At the revPBE level, a Si atom occupying a P lattice site in SrCuP [P63/mmc] (1 in 8) (remark: doubtful: it includes the strain energy of another functional's geometry) shows an energy of substitution of 1.4 eV.
According to GGA-PBEsol, a Zn atom occupying an In lattice site (site 3 of 4) in In4GaSb5 [Cm] (1 in 12) has an energy of substitution of 0.4 eV.
According to MACE-MPA-0 (machine-learned potential), Sb substituting for Sn (site 2 of 2) in Sn2GeSiO8 [Cmm2] (1 in 4) has an energy of substitution of 1.2 eV.
According to GGA-PBE, an O atom occupying a N lattice site (site 2 of 2) in Hf5C2N3 [C2/m] (1 in 9) has an energy of substitution of -1.6 eV.